DFT results

PBE gives CoFe2 (space group Fmmm) (-1% biaxial strain in the (001) plane) a longest Fe bond length in the first coordination shell of 2.482 Å and an out-of-plane strain normal to (001) of 0.675 %.